With HSE06, we obtain for a substitutional O atom in diamond (carbon) (charge +1, spin 1/2, about C3v symmetry, nucleus: C with 4 C at 1.53 to 1.55 Å, 2.32 Å from the atom with the most spin, mean of 3 alike) a principal ¹³C hyperfine value (smallest in size) of 34.6 MHz, a principal ¹³C hyperfine value (middle in size) of 35.0 MHz, a principal ¹³C hyperfine value (largest in size) of 48.7 MHz and a core-polarization part of the isotropic ¹³C hyperfine coupling of -3.90 MHz.
With RPBE//rev-vdW-DF2, we obtain for the surface reaction MoO₂(NH₂)Cl₂(ads) → MoO₂(NH₂)Cl(ads) + Cl(ads) on the Mo/N-terminated (001) plane of β-Mo₂N (remark: this method puts whole depositions too far uphill) a reaction energy (each species adsorbed separately) of -0.93 eV.
Calculations on HF-mediated Si–N bond breaking with H₃O⁺ participation in the SiF₃-N(SiH₃)₂ cluster model of SiN_x in aqueous media (3 further explicit waters, etchant at 1 mol/L, its parts already together, associative path) with LC-ωPBE-D3(BJ)/SMD//B3LYP-D4 (remark: this method missed its lab check) yield a Gibbs energy of the reactant complex relative to the separated reactants (25 °C) of 35.6 kJ/mol, a Gibbs energy of the first transition state relative to the separated reactants (Si-F forms and H transfer, 25 °C) of 50.5 kJ/mol, a Gibbs energy of the first intermediate relative to the separated reactants (adduct, 25 °C) of 38.4 kJ/mol, a Gibbs energy of the second transition state relative to the separated reactants (H transfer, 25 °C) of 39.1 kJ/mol, a Gibbs energy of the second intermediate relative to the separated reactants (adduct, 25 °C) of 2.4 kJ/mol and a Gibbs energy of the third transition state relative to the separated reactants (Si-N breaks, 25 °C) of 20.2 kJ/mol.
Calculations on monoclinic Hf₀.₅Zr₀.₅O₂ (P21/c) (clamped to the polar phase's (001) plane at +1% biaxial strain, in its own lowest orientation, one quasi-random Hf16Zr16O64 cell) with LDA (remark: not checked against measurements) yield an energy relative to the polar Pca21 film of -45.0 meV per formula unit.
With HSE06, we obtain for a C atom (bonded to 3 Si at 1.85 to 1.86 Å; 0.0 Å from the defect's centre; 0.9 Å into the 4H-SiC from the interface at the C face (000-1) of 4H-SiC) at a C dangling bond (backed by three Si) (charge 0; spin moment 1 μB; 0.9 Å into the 4H-SiC from the interface at the C face (000-1) of 4H-SiC) in a stack of model 4 of a 4H-SiC slab with SiO₂-covered polar surfaces (remark: one small model of the interface) an intrinsic-atomic-orbital (IAO) charge of C (ground state) of -0.83 e.
Calculations on H atom elimination from PHCl₂ upon gas-phase electron capture to leave the PCl₂⁻ anion with PBE0-D3(BJ)//ωB97X-D3(BJ) (remark: not checked against measurements) yield a thermochemical threshold energy at 0 K of 1.42 eV.
Calculations on interstitial hydrogen in amorphous indium gallium zinc oxide (In:Ga:Zn = 4:1:1) (mean over sites) with HISS + transition-state theory with r2SCAN prefactors (remark: a learned potential made the glass; not checked against measurements; only 5 of 28 sites gave a value; in r2SCAN it would probably ionise first at most sites; a larger cell would probably lower r2SCAN's barrier at most sites) yield a log10 of the lowest-barrier hop's rate per second (charge -1, from H on metal to a hydroxyl, at 100 °C) of -4.1, a log10 of the lowest-barrier hop's rate per second (charge -1, from H on metal to a hydroxyl, at 250 °C) of 1.0 and a log10 of the lowest-barrier hop's rate per second (charge -1, from H on metal to a hydroxyl, at 400 °C) of 3.8.
With PBEsol, we obtain for Ag at the Σ7 twist grain boundary on the (111) plane of fcc Cu (one solute atom per 1.16 nm²) (remark: only its sign in r2SCAN was checked against measurements) a Rice-Wang change in the work of separation per solute atom (negative if embrittling) (solute at its most stable site on either fracture surface) of -0.39 eV.
With LAK on r2SCAN geometries, we obtain for a Zn atom (bonded to 4 O; 2.78 Å from the defect) at an O vacancy (charge +2; the missing O was bonded to 1 In, 1 Ga and 1 Zn; nearest metals Ga at 1.8 Å, Zn at 1.8 Å, In at 2.2 Å, Zn at 2.8 Å and Zn at 3.3 Å) in amorphous InGaZnO₄ with a low mass density of 5.53 g cm⁻³ (remark: such values missed their lab check; a learned potential made the glass) a quadrupole coupling C_Q of ⁶⁷Zn of -26.5 MHz.
Calculations on Mo(C₆H₆)₂* → Mo(C₆H₆)* + C₆H₆* on Mo(110) with 1.1 C₆H₆/nm² preadsorbed (1.75 nm² cell) with RPBE//rev-vdW-DF2 (remark: the barrier may be too high, as the path starts above the reactants' lowest state; a lower path, on which other bonds change too, may exist; the path may rise further; only an estimate, as no saddle converged; the reactant is unbound in this method, so this means little) yield an activation barrier from the adsorbed reactant of 1.63 eV.
With optB88-vdW//r2SCAN+rVV10, we obtain for an inhibitor layer of (dimethylamino)trimethylsilane (bound by SiMe3(NMe2) + H* → SiC3H9* + C2H7N) on hydrogen-passivated Si₀.₅Ge₀.₅(100)-(2×1) surface with a single H on every dimer atom (1.22 nm² cell) (remark: r2SCAN+rVV10 missed its lab check on layers' densities and losses; this layer may not form) a saturation coverage (until sites run out or further molecules gain over 0.5 eV less than the first) of 2.4 molecules per nm².
With transition-state theory on r2SCAN+rVV10, we obtain for MoO2Cl2 adsorbed on bare Ru(0001) surface (1.01 nm² cell, gas at 10 Pa) (remark: the adsorbed molecule has a nearly broken bond) a log10 of the equilibrium fractional coverage by the intact molecule, ignoring reactions (250 °C) of 0.0.
With optB88-vdW//rev-vdW-DF2, we obtain for PF adsorbed on Si-terminated hexagonal MoSi2(10-11) (remark: the same calculation in rev-vdW-DF2 missed its lab check) a formation energy (against HF(g), PH3(g) and H2(g)) of -1.14 eV.
Calculations on La3Ni3Zn in Cmcm (r2SCAN structure, axes a < b < c) with PBEsol + Boltzmann transport with a constant mean free path (remark: the same calculation in r2SCAN missed its lab check; a component's sign depends on the scattering that is assumed) yield an ordinary weak-field Hall coefficient at 295 K (negative if electron-like) (field along a) of -4.32 ×10⁻¹⁰ m³/C, an ordinary weak-field Hall coefficient at 295 K (negative if electron-like) (field along b) of 0.393 ×10⁻¹⁰ m³/C, an ordinary weak-field Hall coefficient at 295 K (negative if electron-like) (field along c) of -2.22 ×10⁻¹⁰ m³/C and an ordinary weak-field Hall coefficient at 295 K (negative if electron-like) (averaged over directions) of -2.05 ×10⁻¹⁰ m³/C.
With binary-encounter-Bethe (BEB) theory on Hartree-Fock orbitals with an ωB97M-V threshold, we obtain for gaseous borazine (remark: not checked against measurements) a peak total electron-impact ionization cross section of 12.1 Å² and an electron energy at the peak of the ionization cross section of 78 eV.
Calculations on the gas-phase dissociation Zr(OMe)4(OH2)⁺ → Zr(OMe)3(OH2)⁺ + OCH3 with ωB97M-V//ωB97X-D3(BJ) (remark: not checked against measurements) yield a dissociation energy at 0 K of 1.06 eV.
With PBEsol at r2SCAN's lattice, we obtain for a pair made of N at the O position and Y at the Hf position in monoclinic hafnium(IV) oxide (charge +4, at a 3-fold site of O, C1 symmetry, local vibrational mode: the 3rd highest of 3) (remark: its lab check passed, but had no case like this) a harmonic wavenumber of 877 cm-1.
Calculations on a pair of neutral Sb and Tl atoms in vacuum (lowest electronic state found, classical scattering by the repulsive part of the potential, by centre-of-mass energy) with scalar-relativistic LDA (remark: not checked against measurements) yield a momentum-transfer cross section (at 100 eV) of 5.81 Å², a momentum-transfer cross section (at 300 eV) of 3.89 Å², a momentum-transfer cross section (at 1000 eV) of 2.28 Å² and a momentum-transfer cross section (at 3000 eV) of 1.28 Å².
With PBEsol (partly with r2SCAN force constants) + T-matrix and Boltzmann transport, we obtain for O on C's site in 4H-SiC in P63mc (4H polytype, hexagonal (h) C site, neutral, O relaxed off the site, 1e20 defects/cm³, averaged over directions) (remark: the same calculation in r2SCAN missed its lab check; from a small supercell, whose images affect the defect strongly) a lattice thermal conductivity at 300 K (free paths limited by boundaries to 20 nm) of 23.7 W/(m K), a lattice thermal conductivity at 300 K (free paths limited by boundaries to 100 nm) of 47.2 W/(m K) and a lattice thermal conductivity at 300 K (free paths limited by boundaries to 1000 nm) of 77.7 W/(m K).
Calculations on an isolated pair of neutral Li and S atoms (lowest electronic state found, head-on collision, by centre-of-mass energy) with scalar-relativistic CCSD(T) (remark: not checked against measurements) yield a distance of closest approach (at 3000 eV) of 0.1157 Å.
With r2SCAN+rVV10, we obtain for an O atom (in C4H10AlO4; bonded to C and O) of the adsorbed product of the step O-AlMe(OiPr)* + O3 → O-AlMe(OCMe2-OOOH)* (earlier: AlMe2(OiPr) monomer binds at O-H and loses Me as CH4) on α-cristobalite SiO2(101) with 4.9 single silanols per nm² (coverage 0.61 per nm²) (remark: the product may have lower forms) a bond length O-C of 1.44 Å, a bond length O-O of 1.44 Å and a height above the adsorbate-free surface's top heavy atom of 2.4 Å.
Calculations on interstitial Mo in zinc-blende GaP in F-43m with r2SCAN with HSE06 band edges (remark: a lower state may be missing; less sure for a partly filled d or f shell) yield a transition level above valence band (+2/+1) of 0.45 eV, a transition level below conduction band (+2/+1) of 1.81 eV, a transition level above valence band (+1/0) of 0.96 eV and a transition level below conduction band (+1/0) of 1.30 eV.
With r2SCAN+rVV10, we obtain for the reaction Ru(acac)3 → Ru(acac)2* + acac* (Ru(acac)3 = tris(acetylacetonato)ruthenium) on a-TiO₂ slab with 4.1 surface OH per nm² (1.46 nm² cell) (remark: this method missed its lab check on barriers; a lower, reacted state exists; one patch of a glass that a learned potential made) an activation barrier (from the adsorbed state) of 1.45 eV.
Calculations on acid hydrolysis of the Si–Cl bond in SiCl₂(OH)-Cl by aqueous H₃O⁺ (3 further explicit waters, etchant at 1 mol/L, associative path) with ωB97M-V/SMD//B3LYP-D4 (remark: this method missed its lab check; the change with temperature is unreliable; probably too high, as the hydronium must stay beside the bond) yield a Gibbs energy barrier at 80 °C (largest rise from the reactants or any minimum reached first) of 82.8 kJ/mol, a log10 of the Eyring rate per bond in s⁻¹ (80 °C, 1 mol/L of etchant) of 0.6, a Gibbs energy barrier at 160 °C (largest rise from the reactants or any minimum reached first) of 99.4 kJ/mol and a log10 of the Eyring rate per bond in s⁻¹ (160 °C, 1 mol/L of etchant) of 1.0.